Task: estimate the r²SCAN on r²SCAN+rVV10 geometries result for a C atom (bonded to 3 H and C; C-C 1.48 Å) of intact adsorbed acetylacetone (enol) on bare CoSi2(111), ending in a Si-Co-Si trilayer (coverage 0.91 per nm²).
Answer: net Bader charge of the carbon atom in the ground state -0.01 e, atoms-in-molecules (AIM) charge on C with the core vacancy present and its charge counted -1.16 e and ΔN_Bader of the adsorbate (core-hole state minus ground state, overestimates charge transfer) 0.54

Task: estimate the r²SCAN on r²SCAN+rVV10 geometries result for a C atom (bonded to H and 2 N; C-N 1.34 Å) of intact adsorbed 1,2,4-triazole on (110) surface of molybdenum with a 2×1 superstructure of oxygen in threefold hollows at half-monolayer coverage (adsorbate coverage of 0.89 per nm²).
Answer: net Bader charge of the carbon atom in the ground state 1.08 e, atoms-in-molecules (AIM) charge on C with the core vacancy present and its charge counted -0.24 e and ΔN_Bader of the adsorbate (core-hole state minus ground state, overestimates charge transfer) 0.73

Task: estimate the r²SCAN on r²SCAN+rVV10 geometries result for a C atom (bonded to 3 H and Si; C-Si 1.85 Å) of intact adsorbed SiMe2(NMe2)2 on dried amorphous SiO2 surface with strained, exposed Si and a free OH density of 1.4 nm⁻² (adsorbate coverage of 0.69 per nm²) (remark: one small patch, and a learned potential made the glass; the surface is metastable, as it has a lower form).
Answer: net Bader charge of the carbon atom in the ground state -0.78 e, atoms-in-molecules (AIM) charge on C with the core vacancy present and its charge counted -1.41 e and ΔN_Bader of the adsorbate (core-hole state minus ground state, overestimates charge transfer) 0.08

Q: What does r²SCAN on r²SCAN+rVV10 geometries give for a C atom (bonded to 3 H and N; one of 2 alike) of intact adsorbed HNMe2 on TiN(111), with a full layer of O in the places of the next N, and H on one O in three (coverage 1.08 per nm²) (remark: an idealized termination; at best metastable, as a reacted form is lower; the hole is probably overscreened in this small cell)?
A: The atoms-in-molecules (AIM) charge on C with the core vacancy present and its charge counted is -0.86 e and the ΔN_Bader of the adsorbate (core-hole state minus ground state, overestimates charge transfer) is 0.59.